| Compound | Symmetry | System | measured | Functional | Remark | CBM effective mass [m_0] |
|---|---|---|---|---|---|---|
| Cd2Zn2SeTe3 | P3m1 | - | - | DFT (r2SCAN) | - | 0.11 |
| Al5InP2As4 | P3m1 | - | - | SCAN | - | 0.33 |
| alpha-rhombohedral elemental boron | - | under biaxial strain of +1.6% in the (11-20) plane | unstrained B (β-rhombohedral, R-3m): electron mass = 4.5 m_e | DFT (LDA) | - | 0.70 |
| KRb3Li4Te4 | I4mm | under biaxial strain of -1% in the (001) plane | - | WC | - | 0.23 |
| GaTaO4 | P1 | - | - | DFT (r2SCAN) | - | 1.44 |
| KScTe2 | P63/mmc | - | - | DFT (LDA) | - | 0.54 |
| AsCl5 | P21/c | - | - | DFT (LDA) | - | 1.27 |
| HfZrSeO5 | Pm | - | - | rev-vdW-DF2 | - | 0.54 |
| KAg3ZnC6N6 | P312 | cell parameters taken from KAg3CdC6N6 | - | DFT (r2SCAN) | doubtful: it relaxed to a cell whose proportions differ from the given one's by over 8% | 0.65 |
| elemental fluorine (F) | R-3m | - | - | rVV10 | doubtful: two programs disagree under rVV10 | 1.64 |
| In2Al3As3Sb2 | Imm2 | - | - | DFT (PBEsol) | - | 0.05 |
| C3H3IO2 | Cmce | at 0.5 GPa | - | vdW-DF-cx | - | 2.01 |